Simulation summary

Compound & System & Method & Remark & Log10 of the rate of crossing the barrier in s⁻¹ (from the gas at 1 Torr, per free site, 25 °C) & Log10 of the rate of crossing the barrier in s⁻¹ (from the gas at 1 Torr, per free site, 250 °C) & Log10 of the rate of crossing the barrier in s⁻¹ (from the gas at 1 Torr, per free site, 600 °C) & Log10 of the rate constant of crossing the barrier in s⁻¹ (from the adsorbed state, 25 °C) & Log10 of the rate constant of crossing the barrier in s⁻¹ (from the adsorbed state, 250 °C) & Log10 of the rate constant of crossing the barrier in s⁻¹ (from the adsorbed state, 600 °C) \\
\hline
(111)-oriented germanium in which every top surface atom carries one Br atom & etch step Br2(g) → Br (on a further Br) + Br (on the site's neighbour Br and a further Br), with none of the surface's bonds parted (the first reaction of Br2 near the Ge-Ge back bond of (*Ge)3GeBr), simulation cell of 1.25 nm² & transition-state theory on rev-vdW-DF2//r²SCAN+rVV10 & r2SCAN+rVV10 missed its lab check on barriers; a lower path may exist; another bond may react more easily & -24.1 & -12.9 & -6.8 & -17.4 & -4.8 & 1.9 \\